Calculated properties

1. TiAlN2 (#141), interstitial C atom, C_N plus the kicked-out N atom, p_CH4 = p_H2 = 1 bar, competing compounds not considered: PBEsol on rescaled r2SCAN geometries (remark: not checked against measurements) base-10 logarithm of the solid solubility of carbon at 100 °C in atoms per matrix atom -73.5, base-10 logarithm of the solid solubility of carbon at 400 °C in atoms per matrix atom -38.5, base-10 logarithm of the solid solubility of carbon at 800 °C in atoms per matrix atom -22.0